Within r2SCAN+rVV10//rev-vdW-DF2, the reaction NiCl* → Ni* + Cl* on Al/Ni-terminated NiAl(110) precovered with 6.4 CH per nm² (slab cell with a surface area of 0.94 nm²) (remark: the same calculation in rev-vdW-DF2 missed its lab check on clean surfaces' barriers; the surface itself rearranges; the layer rearranges into a lower form than its reference; the layer has a lower arrangement that the search missed; counts from the reactant's rearranged layer) is found to have an activation energy from the adsorbed reactant of 0.30 eV.

the reaction SiHF2* → SiHF* + F* on Si-terminated C49-TiSi2(021) (axes a < c < b) was studied in rev-vdW-DF2 (remark: this method missed its lab check), where its activation energy from the adsorbed reactant equals 0.74 eV.

Within r2SCAN+rVV10//rev-vdW-DF2, the reaction CH3CH2CH* → CH3CH2C* + H* on Sc/Si-terminated ScSi(010) (axes c < a < b) (remark: the same calculation in rev-vdW-DF2 missed its lab check; the program warned about an electronic state) is found to have an activation energy from the adsorbed reactant of 0.97 eV.

the reaction Mo(HCl)(NH)Cl2* → Mo(NH)Cl2* + HCl* on Mo/N-terminated β-Mo2N(001) was studied in rev-vdW-DF2 (remark: this method missed its lab check), where its activation energy from the adsorbed reactant equals 0.27 eV.

Ni(cyclo[CCHCHCHCH])(CH2CHCH2)* dissociation on Si-terminated NiSi2(111) (forming Ni(CH2CHCH2)* + cyclo[CCHCHCHCH]*) was studied in optB88-vdW//rev-vdW-DF2 (remark: the same calculation in rev-vdW-DF2 missed its lab check; the barrier may be far too high, as the path may not begin at the reactant's lowest pose), where its activation energy from the adsorbed reactant equals 0.48 eV.

*Al(CH3CH(CH2)CH3)3I → *Al(CH3CH(CH2)CH3)2I + *CH3CH(CH2)CH3 on Al3Ta(110) (Al-terminated) was studied in RPBE//rev-vdW-DF2 (remark: only an estimate, as no saddle converged), where its activation energy from the adsorbed reactant equals 0.71 eV.

the reaction SiFI* → SiI* + F* on Si-terminated ZrSi2(021) (axes c < a < b) was studied in r2SCAN+rVV10//rev-vdW-DF2 (remark: the same calculation in rev-vdW-DF2 missed its lab check), where its activation energy from the adsorbed reactant equals 0.74 eV.

SiOC(CH3)(CHC(CH3)(O))* → acac* + Si* on the Ru(10-11) surface (acac: acetylacetonate) was studied in RPBE//rev-vdW-DF2, where its activation energy from the adsorbed reactant equals 0.91 eV.

decomposition of adsorbed Al(CH3)Cl to adsorbed AlCl and adsorbed CH3 on the Mo(111) surface was studied in rev-vdW-DF2 (remark: this method missed its lab check), where its activation energy from the adsorbed reactant equals 0.44 eV.

Within RPBE//rev-vdW-DF2, the reaction Ti(CH3CH(CH3)O)4* → Ti(CH3CH(CH3)O)3* + CH3CH(CH3)O* on Al-terminated γ-TiAl(110) is found to have an activation energy from the adsorbed reactant of 0.67 eV and a saddle-point energy with respect to the gaseous reactant of 0.14 eV.

Si2H6* -> SiH3SiH2* + H* on δ-Ni2Si(100) with Ni termination, in the b < a < c setting was studied in rev-vdW-DF2 (remark: this method missed its lab check; it probably has a faster way to split), where its activation energy from the adsorbed reactant equals 0.02 eV and its saddle-point energy with respect to the gaseous reactant equals -2.98 eV.

Within r2SCAN+rVV10//rev-vdW-DF2, decomposition of adsorbed CHCHO to adsorbed HCO and adsorbed CH on the Ni(111) surface (remark: the same calculation in rev-vdW-DF2 missed its lab check) is found to have an activation energy from the adsorbed reactant of 0.91 eV.